First-principles data

| compound | symmetry | case | theory | remark | result | experimental value |
|---|---|---|---|---|---|---|
| germanium (001) surface | - | 17.3-Å-thick slab passivated with hydrogen | DFT-PBE | - | electron affinity 4.1 eV | - |
| Zr$_{2}$N (100) surface | P4$_{2}$/mnm | 13.4 Å slab | SevenNet-0 (machine-learned potential) | - | specific surface energy 1.7 J m⁻² | - |
| pyrite-type palladium diantimonide | - | - | r2SCAN+rVV10 | - | density of states N(E) averaged over approximately E$_{F}$ ± 0.4 eV 0.291 states/eV per atom | - |
| W2MoCrN4 | Cm | neutral W vacancy (site 2 of 2), 24-atom cell, from the pure elements | DFT-PBEsol | - | E$_{form}$ -0.5 eV | - |
| Ta3CrTe7Se | - | sheet | DFT-PBE | - | computed band gap 0.0 eV | - |
| TaPbSeS | P31m | - | DFT-PBE | doubtful | density of states N(E) averaged over approximately E$_{F}$ ± 0.4 eV 0.314 states/eV per atom | - |
| dibismuth tritelluride | R$\bar{3}$m | - | vdW-DF-C09 | - | E$_{form}$ -0.2 eV/atom | formation enthalpy -78.24 kJ/mol (298 K) |
| Ta$_{2}$AsP | Imm2 | - | PBEsol+SOC | doubtful: the average over energy may be far from the value at the Fermi level itself, and can even change the other way | density of states N(E) averaged over approximately E$_{F}$ ± 0.4 eV 0.203 states/eV per atom | - |
| CuTi$_{2}$S$_{4}$ | I4$_{1}$/amd | substitutional platinum impurity at the titanium site, substitution level 1/8 | DFT-PBE | doubtful: it includes the strain energy of another functional's geometry | ΔE$_{sub}$ 3.3 eV | - |
| InGaAs$_{2}$ | Pmn2$_{1}$ | - | DFT-HSE06 | - | computed band gap 0.7 eV | Ga0.5In0.5As (alloy, F-43m): band gap 0.75 eV |
| AlB2-type hafnium diboride | P6/mmm | - | DFT-r2SCAN | - | a-axis length 3.133 Å; lattice constant c 3.478 Å | a = 3.142, c = 3.477 Å (AlB2 type) |
| CdZnTe$_{2}$ (11$\bar{2}$0) surface | P3m1 | 6.8 Å slab | HSE06@PBE | - | computed band gap 2.6 eV | - |
| Re3Al | Cmcm | Ga substituting for Al, 1 in 6 | LAK | - | density of states N(E) averaged over approximately E$_{F}$ ± 0.4 eV 0.586 states/eV per atom | - |
| ZrTiSe$_{4}$ | - | 2D sheet | DFT-r2SCAN | - | electron affinity 5.4 eV | - |
| scandium orthoaluminate | R32 | - | DFT-PBE | - | static dielectric constant 17 | - |
| ZrHfC$_{2}$ | P4/mmm | - | DFT-PBEsol | - | a-axis length 3.280 Å; lattice constant c 4.638 Å; density 9.777 g/cc; average nearest-neighbor distance ⟨d$_{NN}$⟩ 2.319 Å; average bond length from C to its 6 closest atoms 2.319 Å | - |
| SnSiO4 | Cmmm | (010) surface, 9.7 Å film | HSE06@PBE | - | valence band maximum below the vacuum level 8.3 eV | - |
| GeSi$_{2}$N$_{4}$ | Pm | substitutional antimony impurity at the germanium site (site 2 of 2), substitution level 1/4 | DFT-PBEsol | doubtful | a-axis length 7.748 Å; change in average atomic volume 3.230 % | - |
| Mg2CdZn2O5 | Cm | Y substituting for Mg (site 2 of 2), 25% Y | DFT-r2SCAN | - | a-axis length 11.00 Å; lattice parameter b 3.372 Å; lattice constant c 8.264 Å; doped-site bond distance d$_{avg}$, averaged over the 4 nearest neighbours 2.149 Å; change in average atomic volume 5.540 % | - |
| Ni | Fm-3m | (111) surface, 4.0 Å film | DFT-PBEsol | - | density of states N(E) averaged over approximately E$_{F}$ ± 0.2 eV 1.884 states/eV per atom; spin polarisation near the Fermi level -81.13 %; max. atomic spin moment m$_{s}$ 0.754 Bohr magnetons | - |
| Ni$_{2}$GeSi (110) surface | Pmm2 | 6.8 Å slab | DFT-PBE | - | work function φ 4.5 eV | - |
| CdZn5O6 | P3m1 | neutral O vacancy (site 5 of 6), 36-atom cell, from the pure elements | optB88-vdW | doubtful: it includes the strain energy of another functional's geometry | E$_{form}$ 4.6 eV | - |
| Pt$_{3}$S$_{2}$Se$_{4}$ | C2/m | neutral selenium-site vacancy (site 1 of 2), relative to the pure elements, supercell of 27 atoms | PET-OMAD-S (machine-learned potential) | doubtful: it includes the strain energy of another functional's geometry | E$_{form}$ 2.0 eV | - |
| In$_{2}$GaPAs$_{2}$ (11$\bar{2}$0) surface | P3m1 | 6.3 Å slab | DFT-PBE | - | valence band maximum below the vacuum level 5.1 eV | - |